Simulation summary

Gold incorporated on the zirconium sublattice (Au$_\text{Zr}$) in monoclinic zirconium dioxide (P2$_1$/c, No. 14) (net magnetization 1 μB (q = +2), 0 μB (q = +1), metastable geometry for q = +1) was studied in HISS (remark: the host itself traps this carrier about as well; this method missed its lab check), where its transition level above valence band (+2/+1) equals 0.87 eV and its transition level below conduction band (+2/+1) equals 5.27 eV.
Within PBE0-D3(BJ)/SMD//B3LYP-D4, Y–O bond cleavage in YF$_2$(H$_2$O)-OY(OH)$_2$(H$_2$O) (a cluster model of Y$_2$O$_3$) by H$_2$O$_2$ in aqueous solution with the reagent's O–O bond left intact (3 extra explicit H2O, [etchant] = 1 M, incoming ligand coordinates to the metal first) (remark: this method missed its lab check; in ωB97M-V/SMD it lies below a neighboring minimum, so is no barrier from that side; includes the metal's uptake of water; the metal may hold too few waters; forms with a further bridge, which can be much lower, were left out) is found to have a Gibbs energy of the second transition state relative to the separated reactants (H transfer, 25 °C) of -65.8 kJ/mol and a Gibbs energy of the third transition state relative to the separated reactants (H transfer, 25 °C) of -75.0 kJ/mol.